DFT results

r²SCAN gives wurtzite GeC in P63mc a volume per atom of 11.9 A^3/atom.